- CsK$_{2}$Cl$_{3}$ (010) [No. 71], 13.1 Å film: vdW-DF-C09 (remark: doubtful: it includes the strain energy of another functional's geometry) surface energy 0.23 J/m²
- D03 Cu$_{3}$Al: vdW-DF-C09 density of states within about 0.4 eV of the Fermi level 0.263 states/eV per atom
- Y$_{8}$Sn$_{5}$Bi [No. 82], Bi$_\text{Y}^{0}$ defect (site 1 of 2), 28-atom cell: HISS density of states within about 0.4 eV of the Fermi level 0.337 states/eV per atom
- pyrite-type GeN$_{2}$, Na$_\text{Ge}$ defect, 1 in 8: HSE06 calculated widest gap near the Fermi level 2.683 eV, calculated gap between filled and empty levels 0.000 eV
- LaPt$_{2}$Ga [No. 62]: r2SCAN density of states within about 0.4 eV of the Fermi level 0.489 states/eV per atom
- La$_{2}$InSi$_{2}$ [No. 127], Ge$_\text{Si}$ defect, 1 in 12: PBEsol density of states within about 0.4 eV of the Fermi level 0.468 states/eV per atom
- Y$_{8}$SiSe$_{3}$S$_{4}$ [No. 166], V$_\text{S}^{0}$ defect (site 2 of 2), 32-atom cell, from the pure elements: LDA (remark: doubtful: it includes the strain energy of another functional's geometry) defect formation energy 5.11 eV
- WMo3S6Te2 [P-6m2]: r²SCAN+rVV10 lattice constant a 3.254 Å, lattice constant c 25.85 Å